DFT results

InGaZnO4 in a low-density amorphous state at 4.75 g/cm³, O atom (bonded to 2 In and 1 Zn; 2.39 Å from the defect) at interstitial H (charge -1; as a hydroxyl; nearest metals Zn at 2.4 Å, In at 2.7 Å, In at 2.8 Å, Zn at 2.9 Å and In at 2.9 Å)
functional: LAK on r2SCAN geometries
remark: such values missed their lab check; a learned potential made the glass; metals trap two of the electrons, and in HSE06 such forms are almost never as stable as charge +1; includes a lasting rearrangement of the glass
C_Q(¹⁷O): 5.44 MHz